formula & case & functional & remark & result \\
\hline
O interstitial near the amorphous Al$_2$O$_3$/amorphous SiO$_2$ interface & at a depth of 2.0 Å in amorphous Al$_2$O$_3$ from interface 1, bonded to 1 Al + 1 O for q = +1 and to 3 Al for q = -2 & HSE06 & one site in one model; its depth differs with its charge & total spin moment in charge state -2 0.00 Bohr magnetons; shortest bond length of the O atom, to Al, charge state -2 1.843 Å; Q(O) from IAO analysis, charge state -2 -0.90 e \\
V_Ge near the interface of SiO$_2$ on strain-relaxed Si$_{0.25}$Ge$_{0.75}$(001) & 6.1 Å deep in Si$_{0.25}$Ge$_{0.75}$ from interface 2, site coordinated by 3 Ge and 1 Si & HSE06 & one site in one model & total spin moment in charge state +1 1 Bohr magnetons; closest Ge–Ge distance across the vacancy at charge +1 3.41 Å; Hirshfeld spin population of the most spin-polarized atom, Si, charge state +1 0.45 Bohr magnetons \\
O vacancy with Mg in place of Hf beside it near the interface of monoclinic HfO2(001) on amorphous SiO2 & at a depth of 0.7 Å in monoclinic HfO$_2$ from interface 1 & HSE06 & one site in one model & total spin moment in charge state -2 0.00 Bohr magnetons \\
complex of hydrogen with silicon-site phosphorus close to where Si$_3$N$_4$ meets (001)-oriented Si & at a depth of 9.3 Å in the Si from interface 1 & HSE06 & one site in one model & total spin moment in charge state +1 1 Bohr magnetons; Hirshfeld spin population of the most spin-polarized atom, P, charge state +1 0.28 Bohr magnetons \\
silicon vacancy close to the Si(001)/Al$_2$O$_3$ interface & Si region, 4.6 Å from its upper (001) boundary with Al$_2$O$_3$ (interface no. 1), 4 Si in the site's first coordination shell & HSE06 & one site in one model; the defect moves or rebonds away from this site & total spin moment in charge state -2 0.00 Bohr magnetons; closest Si–Si distance across the vacancy at charge -2 2.36 Å \\
C replacing Si near the SiO$_2$/4H-SiC interfaces on both polar faces (model 3) & 4.1 Å into amorphous SiO$_2$ from interface 1 (Si face, (0001), of 4H-SiC), site bonded to 4 O & HSE06 & one site in one model & total spin moment in charge state 0 0.00 Bohr magnetons; shortest bond length of the C atom, to O, charge state 0 1.201 Å; Q(C) from IAO analysis, charge state 0 0.74 e \\
zinc on the hafnium site near the interface of a-HfO$_2$ on a-In$_3$GaZn$_2$O$_8$ & 2.0 Å from interface 1 in a-HfO$_2$, coordinated by 8 O & HSE06 & one site in one model & total spin moment in charge state +2 0.00 Bohr magnetons; shortest bond length of the Zn atom, to O, charge state +2 1.882 Å; Q(Zn) from IAO analysis, charge state +2 1.51 e \\
As dangling bond backed by one each of Al, Ga and In, with an O atom added, near the interface of Al$_2$O$_3$ on As-terminated In$_{0.5}$Ga$_{0.5}$As(001) & within In$_{0.5}$Ga$_{0.5}$As at 0.8 Å from interface 2, formed by Al$_2$O$_3$ and the lower In$_{0.5}$Ga$_{0.5}$As(001) surface terminated by arsenic & HSE06 & one site in one model; the passivant also bonds to other atoms & total spin moment in charge state -1 0.00 Bohr magnetons; shortest bond length of the O atom, to Al, charge state -1 1.749 Å; Q(O) from IAO analysis, charge state -1 -0.81 e \\
B on Si's site near the interface of pseudomorphic Si0.75Ge0.25 on Si(001) & in Si$_{0.75}$Ge$_{0.25}$, 2.1 Å from interface 1, bonded to 4 Si atoms & HSE06 & one site in one model & total spin moment in charge state -1 0.00 Bohr magnetons; shortest bond length of the B atom, to Si, charge state -1 2.075 Å; Q(B) from IAO analysis, charge state -1 -0.79 e \\
P vacancy near the interface of coherently strained In$_{0.5}$Ga$_{0.5}$P on GaAs(001) & 6.3 Å deep in In$_{0.5}$Ga$_{0.5}$P from interface 1, site coordinated by 2 Ga and 2 In & HSE06 & one site in one model & total spin moment in charge state -2 1 Bohr magnetons; minimum cross-vacancy Ga-In distance, q = -2 2.76 Å; Hirshfeld spin population of the most spin-polarized atom, In, charge state -2 0.20 Bohr magnetons \\
missing O atom near the interface of a HfO$_2$ film on GaN(0001) & amorphous HfO$_2$ on GaN(000$\bar{1}$) (N face), interface no. 2, 3.9 Å from the interface into the HfO$_2$, site with 4 Hf nearest neighbours & HSE06 & one site in one model & total spin moment in charge state +1 1 Bohr magnetons; closest Hf–Hf distance across the vacancy at charge +1 3.35 Å; Hirshfeld spin population of the most spin-polarized atom, Hf, charge state +1 0.26 Bohr magnetons \\
missing As atom near the interface of a HfO$_2$ film on GaAs(110) & d = 5.0 Å from interface 1 on the GaAs side, upper GaAs (110) face contacting HfO$_2$, 4×Ga coordination & HSE06 & one site in one model & total spin moment in charge state 0 1 Bohr magnetons; closest Ga–Ga distance across the vacancy at charge 0 2.80 Å; Hirshfeld spin population of the most spin-polarized atom, Ga, charge state 0 0.32 Bohr magnetons \\
Mo on Si's site near the interface of amorphous SiO2 on monolayer MoS2 & 6.9 Å into the amorphous SiO2 from interface 2, at a site bonded to 4 O & HSE06+D3(BJ) & one site in one model & total spin moment in charge state 0 2 Bohr magnetons; shortest bond length of the Mo atom, to O, charge state 0 1.870 Å; Q(Mo) from IAO analysis, charge state 0 1.64 e; Hirshfeld spin population of the most spin-polarized atom, Mo, charge state 0 1.59 Bohr magnetons \\
near-interface O vacancy with incorporated H in the Si$_4$O$_5$N$_2$/Si(001) stack & a-Si$_4$O$_5$N$_2$ side of interface 1, d = 4.7 Å & HSE06 & one site in one model; its depth differs with its charge & total spin moment in charge state -1 0.00 Bohr magnetons; shortest bond length of the H atom, to Si, charge state -1 1.468 Å; Q(H) from IAO analysis, charge state -1 -0.19 e \\
one N atom on free-standing monolayer h-BN with a four-atom hole (one N and its three neighbours) whose 6 rim atoms are replaced by O & at the transition state for permeation & RPBE-D3(0) on r2SCAN+rVV10 geometries & changing places with one of the sheet's atoms may be far easier & total magnetization 3 Bohr magnetons \\
interstitial H near the interface of SiO2 on the polar faces of GaN & 1.6 Å into the amorphous SiO2 from interface 1, the Ga face, (0001), of GaN against SiO2, bonded to 1 O at charge +1, bonded to 1 Ga at charge -1 & HSE06 & one site in one model & total spin moment in charge state +1 0.00 Bohr magnetons; shortest bond length of the H atom, to O, charge state +1 0.984 Å; Q(H) from IAO analysis, charge state +1 0.43 e \\
O-decorated V_N near the interface between Si$_3$N$_4$ and the polar Al$_{0.25}$Ga$_{0.75}$N surfaces & in Al$_{0.25}$Ga$_{0.75}$N, 3.9 Å from the metal-polar Al$_{0.25}$Ga$_{0.75}$N(0001)/Si$_3$N$_4$ interface (no. 1) & HSE06 & one site in one model & total spin moment in charge state +1 0.00 Bohr magnetons; shortest bond length of the O atom, to Ga, charge state +1 2.011 Å; Q(O) from IAO analysis, charge state +1 -0.70 e \\
N on O's site with added H near the interface of amorphous Al2O3 on ZnO(11-20) & 2.3 Å deep in ZnO, measured from interface 1 & HSE06 & one site in one model & total spin moment in charge state 0 0.00 Bohr magnetons \\
nitrogen on the oxygen site near the interface of a-Al$_2$O$_3$ on a-InGa$_3$Zn$_2$O$_8$ & a-InGa$_3$Zn$_2$O$_8$ side, 6.3 Å from interface 1, local coordination 1 Ga + 2 In + 1 Zn & HSE06 & one site in one model & total spin moment in charge state -1 0.00 Bohr magnetons; shortest bond length of the N atom, to Ga, charge state -1 1.914 Å; Q(N) from IAO analysis, charge state -1 -1.13 e \\
one F atom on free-standing monolayer h-BN with a Stone-Wales defect & the relaxed defect's two sides differ, and one is called the upper, at its deepest site & HSE06-D3(BJ) on r2SCAN+rVV10 geometries & bonds of the sheet break open; new bonds form within the sheet; the atom heals the defect & total magnetization 1 Bohr magnetons; calculated electronic bandgap at the Gamma point (periodic sheet, 72 atoms) 0.40 eV \\
added Ni atom in a-Si:H (H content 10 at.%) & charge state 0, averaged over cells & r2SCAN & a learned potential made the glass & total magnetic moment in the initial state of migration 0.0 Bohr magnetons; d$_{NN}$(Ni) in the initial state of migration 2.01 Å; strain energy of the amorphous host at the initial state of the hop 0.20 eV \\
interstitial carbon near the interface of SiO$_2$ on Si$_3$N$_4$ & 1.3 Å into the amorphous SiO2 from interface 2, bonded to 1 N + 1 O + 1 Si at charge +2, bonded to 1 O + 2 Si at charge -2 & HSE06 & one site in one model; its depth differs with its charge & total spin moment in charge state +2 0.00 Bohr magnetons; shortest bond length of the C atom, to O, charge state +2 1.290 Å; Q(C) from IAO analysis, charge state +2 0.23 e \\
O vacancy with added NH near the a-HfO$_2$/a-In$_2$O$_3$ interface & a-HfO$_2$ side of interface 1, d = 0.0 Å & HSE06 & one site in one model; the passivant doesn't stay bonded at the defect; the defect moves or rebonds away from this site; its depth differs with its charge & total spin moment in charge state +6 0.00 Bohr magnetons \\
O vacancy with added S near the interface of HfO2/SiO2 on Si0.75Ge0.25(001) strained to Si & 0.1 Å from SiO$_2$/Si$_{0.75}$Ge$_{0.25}$ interface 1 on the upper (001) face of Si$_{0.75}$Ge$_{0.25}$, within the amorphous SiO$_2$ & HSE06 & one site in one model; the defect moves or rebonds away from this site & total spin moment in charge state +1 1 Bohr magnetons; shortest bond length of the S atom, to Si, charge state +1 2.119 Å; Q(S) from IAO analysis, charge state +1 -0.42 e; Hirshfeld spin population of the most spin-polarized atom, Si, charge state +1 0.55 Bohr magnetons \\
interstitial O near the interface of amorphous ZrO2 on amorphous Al2O3 & 5.3 Å into the amorphous ZrO2 from interface 1, bonded to 1 O + 2 Zr at charge +2, bonded to 3 Zr at charge -2 & HSE06 & one site in one model; its depth differs with its charge & total spin moment in charge state -2 0.00 Bohr magnetons; shortest bond length of the O atom, to Zr, charge state -2 2.060 Å; Q(O) from IAO analysis, charge state -2 -0.79 e \\
interstitial Ag atom in Si-rich hydrogenated amorphous silicon nitride (a-SiN:H) containing 13 at.% H & charge state q = 0, lowest-energy site per supercell, averaged over supercells & r2SCAN & the glass is a bond-switching model; the guest binds to a flaw of the glass in some cells & total magnetisation 1 Bohr magnetons \\
an O vacancy near the interface of amorphous SiO2 on β-Ga2O3(-201) & 3.0 Å into the amorphous SiO2 from interface 1, at a site bonded to 2 Si & HSE06 & one site in one model & total spin moment in charge state 0 0.00 Bohr magnetons; closest Si–Si distance across the vacancy at charge 0 2.39 Å \\
N on O's site near the interface of amorphous SiO2 on amorphous InGaZnO4 & 0.8 Å into the amorphous InGaZnO4 from interface 1, at a site bonded to 1 Ga + 1 In + 1 Si & HSE06 & one site in one model & total spin moment in charge state +2 1 Bohr magnetons; shortest bond length of the N atom, to O, charge state +2 1.302 Å; Q(N) from IAO analysis, charge state +2 -0.27 e; Hirshfeld spin population of the most spin-polarized atom, N, charge state +2 0.57 Bohr magnetons \\
2H-decorated Si vacancy near the Si$_2$N$_2$O/Si(001) interface & at a depth of 3.5 Å in the Si from interface 1 & HSE06 & one site in one model & total spin moment in charge state -2 0.00 Bohr magnetons \\
interstitial O near the interface of SiO2 on Si(110) & 1.7 Å into the Si from interface 1, bonded to 2 Si at charge 0, bonded to 2 Si at charge -2 & HSE06 & one site in one model; its rebonding leaves an atom further out short of a bond; its depth differs with its charge & total spin moment in charge state -2 0.00 Bohr magnetons; shortest bond length of the O atom, to Si, charge state -2 1.701 Å; Q(O) from IAO analysis, charge state -2 -0.94 e \\
C on O's site with added H near the interface of amorphous Al2O3 on amorphous In3GaZn2O8 & 2.3 Å into the amorphous In3GaZn2O8 from interface 1 & HSE06 & one site in one model & total spin moment in charge state 0 1 Bohr magnetons; Hirshfeld spin population of the most spin-polarized atom, C, charge state 0 0.51 Bohr magnetons \\
substitutional molybdenum on the tungsten sublattice of an unsupported 2H-WS$_2$ monolayer at 2% tensile biaxial strain & - & HSE06 & such sites, shapes and spins missed their lab check & net spin magnetic moment (q = 0) 0.0 Bohr magnetons; shortest Mo–S interatomic distance at charge 0 2.41 Å; Q$_B$(Mo) at q = 0 1.29 e \\